{"compound": "unsupported 8-cation-layer ZrO2 (100) slab cleaved from the tetragonal P42/nmc phase", "system": "indexed on a 3.6 × 3.6 × 5.2 Å cell, with 5 H2O taken up on each face per 37 Å² cell", "method": "LDA on r2SCAN+rVV10 geometries", "remark": "not checked against measurements; it may have no barrier to the lower form; only metastable", "formation energy relative to monoclinic P21/c bulk and gas-phase H2O at 0 K [meV per cation]": -370.0}
{"compound": "suspended 8-cation-layer-thick membrane cut parallel to the (100) plane of polar orthorhombic HfO2 (Pmn2_1)", "system": "indexed on a 3.4 × 5.1 × 3.8 Å cell, with 3 H2O taken up on each face per 39 Å² cell", "method": "one-shot HSE06 on r2SCAN+rVV10 orbitals and geometries", "remark": "not checked against measurements", "formation energy relative to monoclinic P21/c bulk and gas-phase H2O at 0 K [meV per cation]": 125.2, "bulk energy difference ΔE, parent phase minus monoclinic (P21/c) phase [meV per cation]": 136.2}
{"compound": "Pca2_1 Hf0.5Zr0.5O2 (111) slab in vacuum (4 cation layers)", "system": "polar axis c, Hf and Zr in alternate planes, with 4 H2O taken up on each face and 1 × (H⁺ taken off on the positive face and H⁺ added on the negative face) per 45 Å² cell", "method": "one-shot HSE06 on r2SCAN+rVV10 orbitals and geometries", "remark": "not checked against measurements", "formation energy relative to monoclinic P21/c bulk and gas-phase H2O at 0 K [meV per cation]": 5.2}